At the r²SCAN level, an O vacancy holding one H (charge 0; with one electron trapped on metals) in a-InGaZnO4 (remark: not checked against measurements; a learned potential made the glass; such forms are almost never the stable ones; most sites may ionize in a larger cell; some sites aren't minima in HSE06; some sites ionize in HSE06) shows a standard deviation σ of the entire electron paramagnetic resonance spectrum due to indium, gallium and hydrogen hyperfine splittings, mean of 16 sites of 394.7 mT, a smallest overall electron spin resonance rms line width due to In, Ga and H hyperfine structure among 16 sites of 36.0 mT, a largest overall EPR linewidth (standard deviation) from In, Ga and H hyperfine interactions across 16 sites of 789.6 mT and a 1σ spread of ΔB_rms for the full ESR pattern from In, Ga and H hyperfine splittings (16 sites) of 258.3 mT. At the r²SCAN level, an O vacancy (charge +1; the missing O was bonded to 2 In and 2 Zn; nearest metals Zn at 2.1 Å, Zn at 2.2 Å, In at 2.3 Å, In at 2.6 Å and Zn at 3.3 Å) in amorphous In-Zn oxide (In:Zn = 1:2) (remark: not checked against measurements; a learned potential made the glass; it may ionize in a larger cell; this form is never the stable one in HSE06) shows a second-moment width √M_2 of the full In, Ga and H ESR hyperfine envelope of 213.6 mT, a standard deviation of the full EPR spectrum due to In, Ga and H hyperfine splittings excluding the largest-contributing nucleus of 127.0 mT and a spin participation number divided by the number of atoms in the cell (N ≈ 160) of 0.070. According to HSE06 on r2SCAN geometries, an O vacancy (charge +1; the missing O was bonded to 1 Ga and 2 Zn; nearest metals Ga at 1.8 Å, Zn at 1.9 Å, Zn at 2.0 Å, Zn at 3.2 Å and Ga at 3.2 Å) in amorphous Ga-Zn oxide (Ga:Zn = 1:5) (remark: not checked against measurements; a learned potential made the glass; this form is never the stable one in HSE06) has a second-moment width √M_2 of the full In, Ga and H ESR hyperfine envelope of 22.5 mT, a standard deviation of the full EPR spectrum due to In, Ga and H hyperfine splittings excluding the largest-contributing nucleus of 1.5 mT and a spin participation number divided by the number of atoms in the cell (N ≈ 150) of 0.071. At the LAK on r2SCAN geometries level, an O vacancy holding one H (charge 0; as H on metal; the missing O was bonded to 3 Ga; nearest metals Ga at 1.9 Å, Ga at 2.0 Å, Ga at 2.4 Å, Ga at 3.4 Å and Ga at 3.6 Å) in a-Ga2O3 (remark: not checked against measurements; a learned potential made the glass; it may ionize in a larger cell; this form is never the stable one in HSE06) shows a second-moment width √M_2 of the full In, Ga and H ESR hyperfine envelope of 189.4 mT, a standard deviation of the full EPR spectrum due to In, Ga and H hyperfine splittings excluding the largest-contributing nucleus of 53.3 mT and a spin participation number divided by the number of atoms in the cell (N ≈ 180) of 0.028. According to LAK on r2SCAN geometries, an O vacancy (charge +1; the missing O was bonded to 1 In and 2 Ga; nearest metals Ga at 1.7 Å, In at 2.7 Å, Ga at 2.9 Å, Ga at 3.0 Å and Zn at 3.1 Å) in amorphous In-Ga-Zn-O (In:Ga:Zn = 1:2:1) (remark: not checked against measurements; a learned potential made the glass; this form is never the stable one in HSE06) has a second-moment width √M_2 of the full In, Ga and H ESR hyperfine envelope of 148.4 mT, a standard deviation of the full EPR spectrum due to In, Ga and H hyperfine splittings excluding the largest-contributing nucleus of 5.4 mT and a spin participation number divided by the number of atoms in the cell (N ≈ 170) of 0.022. At the r²SCAN level, interstitial H (charge 0; as H on metal; nearest metals Zn at 1.7 Å, Ga at 2.5 Å, In at 2.8 Å, Ga at 2.9 Å and In at 2.9 Å) in amorphous In-Ga-Zn-O (In:Ga:Zn = 3:2:1) (remark: not checked against measurements; a learned potential made the glass; this form is never the stable one in HSE06) shows a second-moment width √M_2 of the full In, Ga and H ESR hyperfine envelope of 17.6 mT, a standard deviation of the full EPR spectrum due to In, Ga and H hyperfine splittings excluding the largest-contributing nucleus of 9.6 mT and a spin participation number divided by the number of atoms in the cell (N ≈ 170) of 0.031. At the HSE06 on r2SCAN geometries level, an O vacancy (charge +1; the missing O was bonded to 1 In, 1 Ga and 2 Zn; nearest metals Zn at 1.8 Å, In at 2.0 Å, Zn at 2.3 Å, Ga at 2.5 Å and Zn at 3.2 Å) in amorphous In-Ga-Zn oxide (In:Ga:Zn = 1:1:2) (remark: not checked against measurements; a learned potential made the glass; it may ionize in a larger cell; this form is never the stable one in HSE06) shows a second-moment width √M_2 of the full In, Ga and H ESR hyperfine envelope of 270.4 mT, a standard deviation of the full EPR spectrum due to In, Ga and H hyperfine splittings excluding the largest-contributing nucleus of 17.6 mT and a spin participation number divided by the number of atoms in the cell (N ≈ 160) of 0.057. According to r²SCAN, an O vacancy (charge +1; the missing O was bonded to 2 In, 1 Ga and 1 Zn; nearest metals In at 2.1 Å, Zn at 2.2 Å, In at 2.4 Å, Ga at 3.0 Å and Zn at 3.1 Å) in amorphous In-Ga-Zn-O (In:Ga:Zn = 1:3:2) (remark: not checked against measurements; a learned potential made the glass; this form is never the stable one in HSE06) has a second-moment width √M_2 of the full In, Ga and H ESR hyperfine envelope of 250.1 mT, a standard deviation of the full EPR spectrum due to In, Ga and H hyperfine splittings excluding the largest-contributing nucleus of 24.3 mT and a spin participation number divided by the number of atoms in the cell (N ≈ 170) of 0.064.